DFT-LDA run on rhombohedral phosphorus(III) iodide (R3̄), pressure: 4 GPa finished: calculated band-gap energy = 1.60 eV